Simulation summary

At the r²SCAN level, the (10-11) surface of ilmenite CdTiO3 (R-3) (13.0 Å film) shows an E_vac − E_CBM of 3.24 eV.